Computed values

* Ba(O2)3 (C2/c, #15): r²SCAN shifted to the HSE06 gap calculated offset of the absorption onset above the band gap 0.09 eV, energy at which direct absorption first reaches 10 per micrometre 1.50 eV, 589 nm absorption coefficient due to k-conserving transitions 36 per μm, theoretical maximum power conversion efficiency of a 0.5 μm thick solar cell from direct absorption 28.1 %
* C5H9Br4FeN2 (P21, #4): r²SCAN+rVV10 calculated bandgap energy 1.95 eV
* RuRh2Au (P4/mmm, #123): DFT (r2SCAN) intraband plasma frequency 6.50 eV, root mean square (RMS) electron velocity on the Fermi surface 5.24 ×10⁵ m/s, ρ0λ product 6.42 ×10⁻¹⁶ Ω m², plasma frequency along the direction where it is lowest 5.59 eV, maximum plasma energy ħω_p 6.91 eV, product of resistivity and electron mean free path along the most favourable axis 5.57 ×10⁻¹⁶ Ω m²
* Sc6O (Pnma, #62): DFT (r2SCAN) average Bader volume of Sc 22.0 Å^3, average Bader volume of O 12.7 Å^3
* ScTiRu2 (Fm-3m, #225): DFT (r2SCAN) 3d-projected local density of states at the Fermi level per eV per scandium atom 0.33, 3d-projected local density of states at the Fermi level per eV per titanium atom 0.56, 4d-projected local density of states at the Fermi level per eV per ruthenium atom 0.27
* NaLiTlCl3 (P21/m, #11): r²SCAN+rVV10 distance between the nearest lithium and chlorine atoms 2.31 angstrom, distance between the nearest sodium and chlorine atoms 2.72 angstrom, distance between the nearest thallium and chlorine atoms 3.07 angstrom
* La2Pd3ZnAs4 (P-4m2, #115): DFT (r2SCAN) DOS at the Fermi level 0.41 per eV per atom
* Li4InTcO6 (C2): r²SCAN shifted to the HSE06 gap n(0) 2.47, clamped-ion dielectric permittivity ε(∞) 6.08, index of refraction at 589 nm 1.85, optical birefringence (λ → ∞) 0.542, birefringence at 589 nm 2.078, energy at which direct absorption first reaches 1 per micrometre 1.58 eV
* Na2MgMnO4 (P2/m, #10): r²SCAN+U mean atomic spin moment of manganese including its induced spin density 3 μ_B
* KLiYF5 (P21/c): DFT (r2SCAN) mean Bader effective charge QB of K 0.90 e, mean Bader effective charge QB of Li 0.91 e, mean Bader effective charge QB of Y 2.40 e, mean Bader effective charge QB of F -0.84 e
* LaCoAl5 (P4/mmm, #123): DFT (r2SCAN) DOS at the Fermi level 0.26 per eV per atom
* Cs3Cu2HgCl9 (P-3m1, #164): r²SCAN+rVV10 enthalpy of formation -1.47 eV atom⁻¹
* Sr4Ca4Mn7TiO24 (Cm, #8): r²SCAN+U volume 10.8 Å³/atom
* Hf6IrSb2 (P-62m, #189): DFT (r2SCAN) elastic tensor component C11 231 GPa, elastic tensor component C12 106 GPa, elastic tensor component C13 90.8 GPa, elastic tensor component C33 205 GPa, elastic tensor component C44 91.0 GPa
* Rb2Ni3S4 (Fmmm): DFT (r2SCAN) average Bader volume of Rb 27.2 Å^3, average Bader volume of Ni 13.7 Å^3, average Bader volume of S 26.4 Å^3
* ZrGeAs (P4/nmm): DFT (r2SCAN) modulus of rigidity 69.0 GPa, Young's modulus 173 GPa, Poisson ratio 0.25, D_calc 6.98 g cm⁻³, inverse volume compressibility 117 GPa, Ranganathan–Ostoja-Starzewski anisotropy index 0.75